Calculated properties

* bare Al2O3(0001) (α phase), reaction CCTBA → CO* + C11H10Co2O5* (dissociative adsorption), 1.37 nm² cell: r²SCAN+rVV10 Bader charge of reacting O (TS) -1.63 e, Bader charge of reacting Al (TS) 2.56 e, Bader charge of reacting Co (TS) 0.72 e, Bader charge of reacting C (TS) 1.04 e